LDA gives the (010) surface plane of Ti3C2N in Immm, no. 71 (6.4 Å film) an electron work function of 4.07 eV. r²SCAN+rVV10 predicts that the (11-20) surface plane of Nb4NiInC2 in P-6m2, no. 187 (4.7 Å film) has an electron work function of 3.97 eV.